Calculated properties

According to r²SCAN, Ba2Rh2Zn (#71) has an electron-phonon coupling constant λ of 0.302 and an electrons' mean free path at 300 K of 9.243 nm.
According to r2SCAN+D3(BJ)-ATM, MgY2F8 (#12) has a lowest optical phonon at the zone centre (negative if imaginary) of 114.1 cm⁻¹, a mean electronic relative permittivity of 2.260 and a long-wavelength refractive index (mean over directions) of 1.503.
At the HSE06 level, Ru2Ir3Ag (#123) shows a density of states within about 0.2 eV of the Fermi level of 0.607 states/eV per atom, a shear modulus (Hill average) of 160.1 GPa, a Young's modulus (Hill average) of 403.6 GPa, an elastic constant C11 of 638.1 GPa, an elastic constant C12 of 99.98 GPa and an elastic constant C13 of 174.7 GPa.
At the PET-OMAD-S (machine-learned potential) level, Cs2KInBr3Cl (#6) shows a shear modulus (Hill average) of 6.14 GPa, a Young's modulus (Hill average) of 16.05 GPa, a highest zone-centre vibration of the computed cell of 116.0 cm⁻¹, an energy of mixing from Cs2KInBr4 and Cs2KInCl4 in the P2/m structure of 0.987 meV/atom, a Poisson's ratio (Hill average) of 0.308 and a longitudinal speed of sound in a polycrystal of 2.446 km/s.